Simulation summary

| formula | space group | method | shear modulus [GPa] | Young's modulus [GPa] |
|---|---|---|---|---|
| β-NiGa | - | PBEsol | 49 | 135 |
| tetragonal CaSnTe<sub>2</sub> | P4/nmm | r2SCAN+rVV10 | 28 | 68 |